| Compound | Symmetry | System | Method | Result |
|---|---|---|---|---|
| intermetallic Ta₄Pt | Fmmm | - | GGA-PBEsol | electronic density of states near the Fermi level (within about 0.4 eV) 0.995 states/eV per atom |
| Al4HfZrN4 | P2/m | - | LDA (VWN) | electronic density of states near the Fermi level (within about 0.4 eV) 0.271 states/eV per atom |
| ordered Ti₃ZnAl₀.₅In₁.₅ | I4mm | - | r²SCAN | electronic density of states near the Fermi level (within about 0.4 eV) 0.833 states/eV per atom; highest Gamma-point phonon wavenumber of the calculated cell 292.3 cm⁻¹; alloy formation enthalpy from the P4/mmm parent compounds Ti₃ZnAl₂ and Ti₃ZnIn₂ 6.522 meV atom⁻¹ |
| ordered ZrPtSe₃.₅Te₀.₅ | P3m1 | +0.5% uniaxial strain parallel to [11̄00] | r2SCAN+rVV10 | electronic density of states near the Fermi level (within about 0.4 eV) 0.195 states/eV per atom |
| W₈AlB₃ (tungsten aluminum boride) | P422 | - | GGA-PBEsol | electronic density of states near the Fermi level (within about 0.4 eV) 0.584 states/eV per atom; shear modulus (VRH average) 146.5 GPa; Hill Young's modulus EH 380.7 GPa; highest Gamma-point phonon wavenumber of the calculated cell 586.1 cm⁻¹; Voigt-Reuss-Hill Poisson ratio ν_VRH 0.299; longitudinal sound velocity vl (polycrystalline) 5.569 km/s |
| Ir10NiPt | I4/mmm | - | GGA-PBEsol | electronic density of states near the Fermi level (within about 0.4 eV) 1.079 states/eV per atom; shear modulus (VRH average) 206.0 GPa; Hill Young's modulus EH 519.1 GPa; highest Gamma-point phonon wavenumber of the calculated cell 201.7 cm⁻¹; alloy formation enthalpy from the P4/mmm parent compounds Ir₅Pt and Ir₅Ni -0.864 meV atom⁻¹; Voigt-Reuss-Hill Poisson ratio ν_VRH 0.260 |
| As1 Ge1 Ru2 Sr1 | I4mm | - | GGA-PBEsol | electronic density of states near the Fermi level (within about 0.4 eV) 0.488 states/eV per atom; highest Gamma-point phonon wavenumber of the calculated cell 281.0 cm⁻¹ |
| Mo2Pt2Se7Te | P3m1 | on the lattice of Zr2Pt2Se7Te | r²SCAN | electronic density of states near the Fermi level (within about 0.4 eV) 0.365 states/eV per atom; degree of spin polarisation around EF 78.83 %; largest on-site spin moment 2.165 μ_B |
| Fe3ZnC | Pm-3m | - | HISS | electronic density of states near the Fermi level (within about 0.4 eV) 0.277 states/eV per atom; degree of spin polarisation around EF -57.65 %; largest on-site spin moment 2.984 μ_B |
| HfV₂PtS₈ (hafnium vanadium platinum sulfide) | C2/m | - | MVS | electronic density of states near the Fermi level (within about 0.4 eV) 0.344 states/eV per atom; degree of spin polarisation around EF 88.12 %; largest on-site spin moment 1.136 μ_B |
| C3 Ge1 Si3 Sn5 | Cm | biaxially strained by +2% in the (010) plane | r2SCAN+SOC | electronic density of states near the Fermi level (within about 0.4 eV) 0.101 states/eV per atom |
| B2 RuZr | Pm3̄m | - | r²SCAN | electronic density of states near the Fermi level (within about 0.4 eV) 0.318 states/eV per atom; highest Gamma-point phonon wavenumber of the calculated cell 226.0 cm⁻¹ |